DFT results

Calculations on the neutral point defect Mn_Pt in PtMn₃Nb₂ (No. 166) (24-atom simulation cell) with r2SCAN (remark: doubtful) yield a net spin moment of the cell of 22.75 μB. Calculations on the point defect Ti_Sc in ScNa₂KBr₆ (No. 146) (1 out of 4) with r²SCAN+D3(BJ)-ATM yield a net spin moment of the cell of 1 μB and a largest spin moment on one atom of 0.928 μB. With r2SCAN, we obtain for the neutral point defect Hᵢ in PtNiLa₂O₆ (No. 12) (30-atom simulation cell) (remark: not the ground state) a net spin moment of the cell of 5 μB and a largest spin moment on one atom of 1.594 μB. Calculations on As substituting for S (site 1 of 2) in SrB2S4 (P2/m) (1 in 16) with SCAN+rVV10 yield a net spin moment of the cell of 1 μB and a largest spin moment on one atom of 0.339 μB. Calculations on the neutral point defect V_I (site 2 of 2) in TlMoOI₄ (No. 1) (28-atom simulation cell) with r²SCAN+rVV10 (remark: not the ground state) yield a net spin moment of the cell of 5 μB and a largest spin moment on one atom of 0.892 μB. With HSE06, we obtain for the neutral point defect Oᵢ in Cu₃MnTe₄ (No. 215) (32-atom simulation cell) a net spin moment of the cell of 12.7 μB and a largest spin moment on one atom of 4.169 μB. Calculations on the neutral point defect V_K (next to 1 Cl and 5 H) in K₄H₃Cl (No. 65) (48-atom simulation cell) with PBEsol yield a net spin moment of the cell of 1 μB and a largest spin moment on one atom of 0.118 μB. Calculations on a neutral vanadium-on-In antisite in VInMg₂O₆ (No. 146) (40-atom simulation cell) with LDA yield a net spin moment of the cell of 2 μB and a largest spin moment on one atom of 0.417 μB. Calculations on the point defect Gd_La in LaO₂ (No. 71) (1 out of 10) with PBEsol yield a net spin moment of the cell of 7 μB and a largest spin moment on one atom of 6.845 μB. With PBEsol+SOC, we obtain for vanadium incorporated on the Zr sublattice in cubic magnesium hexafluorozirconate (1 out of 4) a net spin moment of the cell of 0.999 μB, a largest spin moment on one atom of 0.957 μB and a largest orbital moment on one atom, in size of 0.477 μB. With PBEsol, we obtain for the point defect Al_V in V₂MgP₂O₁₀ (No. 12) (1 out of 6) a net spin moment of the cell of 4 μB and a largest spin moment on one atom of 0.649 μB. With r²SCAN+rVV10, we obtain for the neutral point defect Vac_S (site 4 of 4) in SnVW₂S₈ (No. 44) (24-atom simulation cell) a net spin moment of the cell of 2.002 μB and a largest spin moment on one atom of 1.230 μB. Calculations on Fe substituting for Pt in 1T-PtS2 (P-3m1) (11.1% Fe) with r²SCAN+rVV10 (remark: doubtful: the moment doesn't fit the electron count, so bands are partly filled on this k-mesh) yield a net spin moment of the cell of 1.482 μB and a largest spin moment on one atom of 1.398 μB. With LDA, we obtain for the neutral point defect V_F (next to 1 Mn and 2 Zn) in ZnMnF₄ (No. 30) (24-atom simulation cell) (remark: not the ground state) a net spin moment of the cell of 19.05 μB and a largest spin moment on one atom of 4.850 μB. Calculations on Mn substituting for Mg in zinc-blende MgSe (F-43m) (1 in 27) with r²SCAN+rVV10 yield a net spin moment of the cell of 5 μB and a largest spin moment on one atom of 4.454 μB. With r²SCAN+D3(BJ)-ATM, we obtain for the point defect Y_Nb in strontium aluminum niobate (No. 225) (1 out of 4) (remark: doubtful: the moment doesn't fit the electron count, so bands are partly filled on this k-mesh) a net spin moment of the cell of 1.342 μB and a largest spin moment on one atom of 0.109 μB.